compound; space group; system; measured; method; result
Sn₂HfGeSi₂N₈; Cm; -; -; PBEsol; "unit cell dimension a 10.31 angstrom; unit cell dimension b 6.076 angstrom; cell length c 6.004 angstrom; theoretical density 7.051 g/cm³; mean nearest-neighbor separation 1.905 angstrom; β angle of the conventional unit cell 124.7 deg"
CdMnSeTe; Cm; -; -; PBEsol; volume 29.1 Å3/atom
ordered MnSe₀.₅Te₀.₅; Cm; +2% biaxial strain in the (010) plane, other dimensions held; -; PBEsol; magnetic moment per atom 0.00 Bohr magnetons per atom
scheelite ZrGeO₄; -; +2.25% uniaxial strain along [001]; unstrained ZrGeO4 (scheelite, I41/a): a = 4.871, c = 10.57 Å; PBEsol; "unit cell dimension a 4.844 angstrom; cell length c 10.77 angstrom; theoretical density 5.988 g/cm³; mean nearest-neighbor separation 1.839 angstrom; shortest O nearest-neighbour distance 1.781 angstrom; maximum first-shell O–neighbour separation r_max 1.781 angstrom"
ordered PdGe₀.₂₅Si₀.₇₅; Pm; -1% biaxial strain in the (010) plane; -; SevenNet-l3i5 (machine-learned potential); volume 15.5 Å3/atom
RbH; Fm-3m; on the lattice of CsH; -; LDA; "orientationally averaged electronic relative permittivity εr,∞ 2.903; n∞ (orientational average) 1.704; signed birefringence (nε − nω) 0.000"
Sr₂WO₄; I4/mmm; -; -; PET-OMat-S (machine-learned potential); bulk modulus B 117 GPa
ordered PbHf₀.₅Zr₀.₅O₃; P4/mmm; -; -; revTPSS; calculated lowest direct band-gap energy E_dir 2.401 eV